Computed values

Within r²SCAN, orthorhombic ZrTi [Amm2] is found to have a stiffness matrix element C44 of 46.1 GPa, a stiffness matrix element C55 of 45.8 GPa and a stiffness matrix element C66 of 41.6 GPa.

rhombohedral CdInPSe [R3m] was studied in r²SCAN+rVV10, where its electric field gradient V_zz at P equals -2.19 ×10²¹ V/m², its EFG asymmetry (P) equals 0.00, its electric field gradient V_zz at Se equals 8.43 ×10²¹ V/m² and its EFG asymmetry (Se) equals 0.00.

tetragonal Mg5Pt3 [I4/mcm] was studied in r²SCAN, where its per-atom electron population of the occupied Pt(5d) states equals 9.5 and its DOS-weighted average of E − E_F over occupied Pt 5d states equals -3.14 eV.

monoclinic RbCrSnO4 [Pm] was studied in r²SCAN+U, where its magnitude of e²qQ/h at the Cr site equals 6.62 MHz, its maximum chromium nuclear quadrupole resonance (NQR) frequency equals 3.37 MHz, its electric field gradient V_zz at Sn equals 9.74 ×10²¹ V/m² and its EFG asymmetry (Sn) equals 0.41.

Within r²SCAN+rVV10, monoclinic ScIrCl6 [C2] is found to have a valence band DOS mass of 4.4 m₀, an effective DOS N_v (T = 300 K) of 2.3e+20 per cm³ and a ΔE(VB1–VB2) of 0.12 eV.

Within r²SCAN, orthorhombic CrRh6In5 [Cmmm] is found to have a stiffness matrix element C44 of 95.1 GPa, a stiffness matrix element C55 of 97.0 GPa and a stiffness matrix element C66 of 41.8 GPa.

Within r²SCAN, orthorhombic Sc2CuSe [Cmcm] is found to have an avg. Bader vol. (Sc) of 11.9 Å³, an avg. Bader vol. (Cu) of 24.4 Å³ and an avg. Bader vol. (Se) of 28.1 Å³.

C28H18Eu2N4O16S2 [P-1] was studied in r²SCAN+rVV10, where its closest H–O contact distance equals 0.98 Å, its closest N–H contact distance equals 1.03 Å, its closest H–C contact distance equals 1.08 Å, its closest C–O contact distance equals 1.26 Å, its closest N–C contact distance equals 1.32 Å and its nearest-neighbour C–C distance equals 1.37 Å.

Within r²SCAN, tetragonal Eu2CuO4 [I4/mmm] is found to have a stiffness matrix element C11 of 287 GPa, a stiffness matrix element C12 of 156 GPa, a stiffness matrix element C13 of 61.5 GPa, a stiffness matrix element C33 of 237 GPa, a stiffness matrix element C44 of 43.8 GPa and a stiffness matrix element C66 of 132 GPa.

monoclinic C4H9B5La2O15 [Cc] was studied in r²SCAN+rVV10, where its hole effective mass m_h* at 19° from the (001) normal equals 9.9 m₀, its valence-band hole effective mass at an angle of 19° to a equals 17 m₀ and its effective hole mass parallel to b equals 26 m₀.

Within r²SCAN, WNi9Si2 [P4/mmm] is found to have an electric field gradient V_zz at W of 11.3 ×10²¹ V/m², an EFG asymmetry (W) of 0.00, an electric field gradient V_zz at Si of 0.27 ×10²¹ V/m² and an EFG asymmetry (Si) of 0.00.

cubic TaVWMo [F-43m] was studied in r²SCAN, where its mean atomic volume equals 15.6 Å³/atom.

Within r²SCAN+U+rVV10, cubic Cs2MnPdBr6 [Fm-3m] is found to have an avg. spin mag. moment per Mn (own + induced) of 4.8 Bohr magnetons and an avg. spin mag. moment per Pd (own + induced) of 1.6 Bohr magnetons.

Mg3AuSn [Pmma] was studied in r²SCAN, where its CIE L* equals 89, its CIELAB a* equals -2, its b* value equals -2 and its CIELAB chroma C* equals 3.

Within r²SCAN+U, Pu2Br2F3 [C2/m] is found to have a theoretical minimum direct band gap of 0.84 eV and a theoretical SOC-corrected band gap of 0.76 eV.

Within r²SCAN, monoclinic Sr6TiRu2O12 [C2/m] is found to have a modulus of rigidity (G) of 78.8 GPa, an elastic modulus of 199 GPa, a Poisson ratio (ν) of 0.27, a ρ_calc of 5.61 g cm⁻³, an inverse volume compressibility of 142 GPa and a universal anisotropy of 0.20.